Q: What does transition-state theory on rev-vdW-DF2//r²SCAN+rVV10 give for the reaction [C2F3O2]* + HfCp(NMe2)3 → NMe2* + [C2F3O2]Hf(C5H5)(NMe2)2* (HfCp(NMe2)3 = (cyclopentadienyl)tris(dimethylamido)hafnium) at a full inhibitor layer of CF3COOH (bound by CF3COOH → C2O2F3* + ½ H2; 6.1 per nm²) on bare Cu(111) (1.48 nm² cell, gas at 10 Pa) (remark: not checked against measurements; a surface atom is drawn up, over an unknown barrier; an unconfirmed saddle; its electronic state is in doubt; the adsorbed precursor is ionized, so this holds only at about one per cell; with estimated vibrations)?
A: The Arrhenius activation energy of the reaction from the adsorbed state at 250 °C is 2.05 eV, the log10 of the rate constant from the adsorbed state in s⁻¹ at 250 °C is -7.0 and the log10 of the one-way (forward) rate per site in s⁻¹ at 250 °C, with no reverse reaction is -13.6.

Q: What does a mean-field microkinetic model on rev-vdW-DF2 (worse than guessing on published processes) give for ABC-type thermal ALD of Ru on Ru(0001) (A = RuH2(PF3)4, B = O2, C = CH3OH) (doses: 10 Pa for 2 s then 100 Pa for 10 s then 100 Pa for 10 s, with 5 s purges) (remark: this model missed its lab check; no growth of Ru, with solid RuO2 favoured; that may be false, as this functional puts deposition too far uphill)?
A: The net number of Ru atoms deposited per unit area per cycle at 200 °C is 0.075 atoms/nm².

Q: What does ωB97M-V//r²SCAN+rVV10 give for GaEt3 adsorbed on bare amorphous InGaZnO4 (coverage 0.86 per nm², reacted: split into GaC4H10 (on O) and C2H5 (on Ga), 1 Ga-C bond opened) (remark: not checked against measurements; one small patch, and a learned potential made the glass; other products may be lower)?
A: The reactive adsorption energy relative to the gas-phase molecule (negative = exothermic) is -2.90 eV.

Task: estimate the harmonic transition-state theory on RPBE//rev-vdW-DF2 result for fluorine loss from adsorbed SiHF3 (SiHF3* → SiHF2* + F*) on the Ni/Si-terminated NiSi(010) slab with bulk axes b < a < c (remark: the saddle has no imaginary mode on a rigid slab).
Answer: log10 of the backward rate constant in site⁻¹ s⁻¹ at 300 °C and unit coverages 4.7 and common logarithm of the reaction probability per molecule striking the surface from the gas at 300 °C -8.7

Task: estimate the r²SCAN+rVV10 result for HF adsorbed on OH-terminated Si(111), with one OH on each top Si atom (intact molecule, surface coverage 0.87 nm^-2) (remark: an idealized termination).
Answer: adsorption-induced deformation energy of the surface 0.23 eV, E_def(adsorbate) 0.14 eV, interaction energy between the deformed adsorbate and the deformed surface -1.17 eV, non-local van der Waals contribution to the adsorption energy -0.08 eV, adsorption-induced change in zero-point energy 0.07 eV and highest harmonic ν̃ of the adsorbate 2637 cm⁻¹

Task: estimate the binary-encounter-Bethe (BEB) theory on Hartree-Fock orbitals with an ωB97M-V threshold result for gaseous SnMeEt (name: ethyl(methyl)tin) (remark: not checked against measurements).
Answer: total ionisation cross section σ_ion for 8 eV electrons 0.0598 Å², total ionisation cross section σ_ion for 10 eV electrons 0.785 Å², total ionisation cross section σ_ion for 12 eV electrons 1.72 Å², total ionisation cross section σ_ion for 15 eV electrons 3.15 Å², total ionisation cross section σ_ion for 20 eV electrons 6.30 Å² and total ionisation cross section σ_ion for 30 eV electrons 10.3 Å²

Q: What does hybrid DFT (HSE06) give for a stack of amorphous HfO2 on amorphous InGaZn4O7 (interface 1) (remark: one small model of the interface; this method missed its lab check)?
A: The valence band offset, E_V(a-InGaZn4O7) − E_V(a-HfO2) is -0.30 eV and the CB offset for electrons in a-InGaZn4O7 at the a-HfO2 barrier, E_C(a-HfO2) − E_C(a-InGaZn4O7) is 3.38 eV.

Task: estimate the r²SCAN+rVV10 result for the band of the antisymmetric deformation of CH3 bonded to Si (4 modes per cell) at the reacting site after the step O-H* + SiMe2(NMe2)2 → O-SiMe2(NMe2)* + HNMe2 on OH-covered monoclinic HfO2(-111) (2.3 terminal OH nm⁻², 2.3 bridging OH nm⁻²) (cell covering 1.3 square nanometres) (remark: such values missed their lab check in r2SCAN+rVV10; the product may have lower forms).
Answer: harmonic vibrational frequency of the band's lowest mode 1443 cm⁻¹ and harmonic frequency ω of the band's highest-frequency mode 1491 cm⁻¹

Q: What does r²SCAN+rVV10 give for an O atom (bonded to 3 Mo of the surface) of reacted CO2 (split into O (on Mo) and CO (on Mo)) on adsorbate-free Mo (110) facet (adsorption density 0.89 nm⁻²) (remark: other products may be lower)?
A: The shortest O–Mo_surf bond distance is 2.03 Å, the length of the longest bond from oxygen to surface molybdenum is 2.04 Å and the z coordinate relative to the highest non-hydrogen atom of the slab without adsorbate is 1.2 Å.

Q: What does BEEF-vdW on rescaled rev-vdW-DF2 geometries give for Ge substituting for one Si atom at a depth of 4.6 Å in Si/Ti-terminated C54-TiSi2(131) (shortest axis a, longest axis c) (remark: the same calculation in rev-vdW-DF2 missed its lab check on pure metals)?
A: The E_f(Ge_Si) with respect to solid Ge and Si is 0.38 eV.

Q: What does harmonic transition-state theory on optB88-vdW//rev-vdW-DF2 give for the reaction CHCHCHC* → CHCHC* + CH* on Ru/Si-terminated CsCl-type RuSi(110) (remark: the same calculation in rev-vdW-DF2 missed its lab check on barriers)?
A: The base-10 logarithm of the forward reaction rate constant in s⁻¹ at 200 °C is -3.5, the base-10 logarithm of the forward reaction rate constant in s⁻¹ at 300 °C is -0.6, the base-10 logarithm of the forward reaction rate constant in s⁻¹ at 400 °C is 1.5 and the log10 of the backward rate constant in site⁻¹ s⁻¹ at 300 °C and unit coverages is 1.1.

Task: estimate the r²SCAN-D4//ωB97X-D3(BJ) result for the gas-phase dissociative ionization e⁻ + WO(OMe)2 → WO(OMe) + OCH3⁺ (rearranged) + 2 e⁻ (remark: not checked against measurements).
Answer: thermodynamic threshold (T = 0 K) 12.12 eV

Task: estimate the transition-state theory on r²SCAN+rVV10 result for HfCl4 adsorbed on a full inhibitor layer of butanoic acid (bound by nPrCOOH + OH* → C4H7O2* + H2O; 3.4 per nm²) on amorphous SiO2 with 4.1 OH per nm² (1.45 nm² cell, gas at 10 Pa) (remark: not checked against measurements; one patch of a glass that a learned potential made; the slab has a lower form; with estimated vibrations).
Answer: log10(θ) at adsorption-desorption equilibrium for the intact molecule, 250 °C, reactions ignored 0.0

Task: estimate the rev-vdW-DF2 result for CH2N(ads) → CH2(ads) + N(ads) on Si-terminated PtSi(011) (axes b < a < c) (remark: not checked against measurements; the surface itself rearranges).
Answer: energy change of the surface reaction, each species adsorbed on its own 1.21 eV

Task: estimate the PBE0-D3(BJ) result for gaseous HfCl3(OCH2CF3).
Answer: magnitude of the dipole moment 2.41 D, E_HOMO -9.43 eV, computed HOMO–LUMO gap 7.88 eV, zero-point vibrational energy 134.0 kJ/mol, S⦵(298 K) 492 J/(mol K) and harmonic frequency of the strongest IR band 1239 cm⁻¹

Q: What does HSE06 on r²SCAN+rVV10 geometries give for a freestanding ZrO2 membrane with (100) faces and 6 cation layers, derived from the antipolar orthorhombic Pbca polymorph (indexing cell 10.1 Å × 5.3 Å × 5.1 Å, HF uptake of 2 per 27 Å² per side) (remark: not checked against measurements; sensitive to the arrangement of H)?
A: The magnitude of the vacuum potential step across the slab is 0.00 eV and the ionisation energy change ΔIE from the bare film (bulk band-edge reference, two-face average) is 0.36 eV.

Task: estimate the RPBE result for a lone molybdenum atom on cobalt (0001) carrying 25% of a monolayer of nitrogen (remark: not checked against measurements; the adatom is metastable, as it's lower once it enters or rearranges the surface; it may sink or react before it hops; the added element's arrangement is assumed).
Answer: adatom migration barrier for hopping in the most favorable direction 0.529 eV

Task: estimate the PBE0-D3(BJ)//ωB97X-D3(BJ) result for gaseous tBu-amd (name: the neutral radical of the N,N'-di-tert-butylacetamidinato ligand) (remark: this method's mean absolute error is over its lab check's limit).
Answer: adiabatic electron affinity E_ea 1.87 eV

Task: estimate the LAK on r²SCAN geometries result for an O atom (bonded to 2 In and 1 Ga; 2.73 Å from the defect) at interstitial H (charge -1; as H on metal; nearest metals In at 1.8 Å, Ga at 2.1 Å, In at 2.3 Å, Ga at 3.3 Å and In at 3.4 Å) in amorphous ternary oxide containing indium and gallium in a mole ratio of 1 to 1 (remark: such values missed their lab check; a learned potential made the glass; usually not the lowest form at this charge).
Answer: ¹⁷O NMR quadrupolar coupling parameter C_Q 5.01 MHz

Task: estimate the rev-vdW-DF2 result for Cl* on Si-precovered, Co/Si-terminated CoSi(100) (15.4 Si*/nm²) (1.17 nm² of surface per periodic cell) (remark: the surface itself rearranges; the layer rearranges into a higher form than its reference, and a lower one may exist).
Answer: shortest Cl–Si bond length between adsorbate and surface 2.09 Å

Q: What does RPBE give for B2H6 adsorbed on the clean W(110) surface (coverage 0.88 per nm², reacted: split into BH3 (on W), BH2 (on W) and H (on W), 3 B-H bonds opened) (remark: the same calculation in r2SCAN+rVV10 missed its lab check; other products may be lower)?
A: The reactive adsorption energy relative to the gas-phase molecule (negative = exothermic) is -2.78 eV.

Task: estimate the rev-vdW-DF2 result for the surface reaction CCHCHCHCCHC_ads → CCHCHCHC_ads + CHC_ads over Ni(111) (remark: this method missed its lab check).
Answer: activation energy from the adsorbed reactant 0.89 eV

Task: estimate the hybrid DFT (HSE06) result for Sb on Al's site in alpha-Al2O3 (space group R-3c) (net spin 1 μB at charge +1 and 0 μB at charge 0) (remark: one charge is never the lowest (negative U)).
Answer: configuration coordinate displacement ΔQ for the +1/0 transition 2.04 amu^½ Å and max. atomic displacement, +1/0 0.14 Å

Task: estimate the PBE0-D3(BJ)//ωB97X-D3(BJ) result for gaseous WCl(OH) (name: chloro(hydroxo)tungsten) (remark: not checked against measurements).
Answer: anion VDE 1.42 eV

Task: estimate the transition-state theory on PBEsol result for one adsorbed Rh atom at a B-type step (triangular microfacet) of Rh(111) with an alternating Rh–Sn step edge (remark: the same calculation in r2SCAN+rVV10 missed its lab check on barriers; the adatom is metastable, as it's lower once it enters or rearranges the surface; the added element's arrangement is assumed).
Answer: intralayer hop rate per path on the terrace, 25 °C 1.1e+09 s⁻¹, intralayer hop rate per path on the terrace, 100 °C 5.1e+09 s⁻¹, intralayer hop rate per path on the terrace, 250 °C 2.9e+10 s⁻¹ and intralayer hop rate per path on the terrace, 400 °C 7.6e+10 s⁻¹

Q: What does scalar-relativistic Hartree-Fock give for the carbon–yttrium neutral-atom pair in isolation (lowest electronic state found, relative to the separated-atom limit) (remark: not checked against measurements)?
A: The interatomic potential energy U(r) at r = 0.4 Å is 973.5 eV, the interatomic potential energy U(r) at r = 0.45 Å is 706.3 eV, the interatomic potential energy U(r) at r = 0.5 Å is 525.5 eV, the interatomic potential energy U(r) at r = 0.6 Å is 308.4 eV, the interatomic potential energy U(r) at r = 0.7 Å is 187.1 eV and the interatomic potential energy U(r) at r = 0.8 Å is 112.7 eV.

Q: What does r²SCAN+rVV10 give for the reaction Si-OH + NH3 → Si-NH2 + H2O of one molecule with one Si-OH bond in amorphous SiO2 with one OH group per six Si atoms (Si36O75H6 model) (cleavage of one 1.61 Å bond chosen for a low-lying transition state, between an attacked Si bonded to 4 O and a leaving O bonded to 1 H and 1 Si with a bond angle of 125°) (remark: the glass is a bond-switching model; rough, as the saddle's unstable mode wasn't resolved)?
A: The ZPE correction to the TS energy (relative to the gas-phase molecule and the empty glass) is 0.14 eV.

Task: estimate the ωB97M-V/SMD//B3LYP-D4 with no outer waters result for [Pt(OH)4(H2O)2] in water (octahedral structure, 2S + 1 = 1).
Answer: lowest Pt–OH WBI 0.46, maximum Pt–OH Wiberg bond index 0.61 and WBI(Pt–OH₂) 0.27

Task: estimate the RPBE on r²SCAN+rVV10 geometries result for single sodium adatom on suspended monolayer TiS2 (1T polytype) without defects (remark: not checked against measurements).
Answer: energy barrier for passing through the monolayer from the landing site 4.15 eV

Task: estimate the DFT (PBEsol) result for wurtzite Al0.67Sc0.33N with Ga on 8.33% of the cation sites ((0001) film at +1% biaxial strain, one quasi-random Al28Sc16Ga4N48 cell) (remark: the same calculation in HSE06 missed its lab check).
Answer: computed band-gap energy (counting any defect levels) 2.96 eV

Task: estimate the transition-state theory on r²SCAN+rVV10 result for the reaction [C6H7N]* + Ru(tmm)(CO)3 → [C6H7N]Ru(tmm)(CO)2* + CO (Ru(tmm)(CO)3 = tricarbonyl(trimethylenemethane)ruthenium) at a full inhibitor layer of aniline (bound by aniline → aniline*; 1.8 per nm²) on bare (111) face of platinum (surface cell area 1.67 nm², p = 10 Pa) (remark: not checked against measurements; a spectator ligand has slipped on or left its metal; an unconfirmed saddle; with estimated vibrations).
Answer: Arrhenius activation energy of the reaction from the adsorbed state at 250 °C 0.36 eV, log₁₀ of the Arrhenius prefactor for the surface reaction starting from the adsorbed state, in s⁻¹, at 250 °C 13.2, log10 of the rate constant from the adsorbed state in s⁻¹ at 250 °C 9.8, log10 k_r (reverse reaction, k_r in s⁻¹) at 250 °C -0.1 and log10 of the one-way (forward) rate per site in s⁻¹ at 250 °C, with no reverse reaction 2.6

Task: estimate the PBEsol on HSE06 geometries result for Mg on Ga's site next to interstitial H in beta-Ga2O3 (space group C2/m) (charge +1, spin 1/2, on the Ga site with 6 O at a mean 2.00 Å, about C1 symmetry, nucleus: Ga with 6 O at 1.93 to 2.11 Å, 2.11 Å from the atom with the most spin) (remark: the isotropic part lacks core polarization).
Answer: isotropic hf interaction constant a of ⁶⁹Ga -39.8 MHz and axial hyperfine coupling constant b of ⁶⁹Ga (with A∥ = a + 2b) -0.46 MHz